DFT results

We ran DD-PBE0 on substitutional Cl at the O site in low-density amorphous InGaZnO4 (ρ = 5.53 g/cm³) (remark: a learned potential made the glass; not checked against measurements; the sites that gave a value needn't be typical) and found that its standard deviation over sites of the reaction energy of filling the O vacancy (from ½Cl2, charge 0 when empty and +1 when filled, Fermi level at the conduction band minimum) is 0.49 eV and its standard deviation over sites of the reaction energy of filling the O vacancy (from ½Cl2, charge +2 when empty and +1 when filled, Fermi level at the conduction band minimum) is 0.66 eV.